Simulation summary

- C$_{6}$H$_{4}$CdN$_{6}$O$_{8}$Pb$_{2}$ (C2/c, #15): r²SCAN+rVV10 mean Bader charge (Pb) 1.47 e, mean Bader charge (Cd) 1.34 e, mean Bader charge (C) 1.93 e, mean Bader charge (O) -1.27 e, mean Bader charge (N) -1.33 e, mean Bader charge (H) 0.58 e
- Mg-Co-Ga compound MgCo$_{6}$Ga$_{5}$ (Immm, #71): DFT-r2SCAN nearest neighbours (Co–Ga) 2.45 Å, nearest neighbours (Mg–Co) 2.54 Å
- molybdenum iron gallium nitride (MoFe$_{2}$GaN) (P4/mmm, #123): DFT-r2SCAN mean interband ε2 from 800 to 2500 nm 29
- K1 O12 Sb3 Zn4 (R3, #146): DFT-HSE06 theoretical band gap 3.70 eV